Simulation summary

InGaZnO4 with an amorphous structure, reaction Ga-O + H2 → Ga-H + H-O of one molecule with one Ga-O bond, single site picked for low TS energy, d(Ga–O) = 1.89 Å, attacked Ga coordination 5 O, leaving O coordination 2 Ga + 1 Zn, angles to the bond at that O = 96°, 149° by rev-vdW-DF2 on r2SCAN+rVV10 geometries (remark: barely checked against measurements; a learned potential made the glass; other bonds change too; probably about 0.2 eV too low, to judge by coupled cluster on molecules; the search is unsure in glasses with a metal; reducing the cations instead may be far more favourable; the attacked bond doesn't fully break) → transition-state energy (relative to the free gas and the empty glass) 1.11 eV
one Kr atom on free-standing graphene with a six-atom hole (one ring) whose 6 rim atoms each carry one H by rev-vdW-DF2 on r2SCAN+rVV10 geometries (remark: r2SCAN+rVV10 missed its lab check on the few such cases measured; partly strain, at r2SCAN+rVV10's lattice constant) → energy relative to the free gas (at the transition state for passing through) 2.78 eV, barrier to pass through the sheet from its physisorption well 2.93 eV
Mo (molybdenum) (Im-3m, No. 229), Au substituting for Mo at the (112) coherent twin boundary by PBEsol on r2SCAN geometries (remark: not checked against measurements) → segregation energy (on the site nearest the fault plane, negative if bound) -0.469 eV, segregation energy (on the lowest site near the fault, negative if bound) -0.530 eV
β-silicon carbide, Se_C defect, net charge +1, 1 unpaired e⁻, 1E20 defects/cc, free-carrier scattering omitted by HSE06 (partly with r2SCAN force constants) + T-matrix and Boltzmann transport (remark: the same calculation in r2SCAN missed its lab check on dopants that give free carriers; the defect's scattering is probably a little low; leaves out scattering by the defect's spin or reorientation) → mean phonon-defect scattering rate (2 THz) 0.52 ns⁻¹, mean phonon-defect scattering rate (3 THz) 4.2 ns⁻¹, mean phonon-defect scattering rate (4 THz) 35 ns⁻¹, mean phonon-defect scattering rate (6 THz) 240 ns⁻¹, mean phonon-defect scattering rate (8 THz) 98 ns⁻¹, mean phonon-defect scattering rate (12 THz) 99 ns⁻¹